Calculated properties

Crystal & Symmetry & System & Functional & Result \\
\hline
ZrGe2O6 & P-31m & (10-10) surface, 12.7 Å film & HSEsol & computed band gap 4.56 eV \\
Zn$_3$CdHgSeTe$_4$ & Pm & - & PET-OMat-S (machine-learned potential) & volume 31.1 Å³ per atom \\